Computed values

Zr2STe2Se [Cm] by LAK (remark: doubtful: it includes the strain energy of another functional's geometry) -> energy of mixing from Zr2SSe3 and Zr2STe3 in the Cm structure -4.148 meV/atom
Sc2TaNbO8 [P2] by HSE (remark: doubtful) -> hole mass (harmonic mean over directions) 2.296 m_e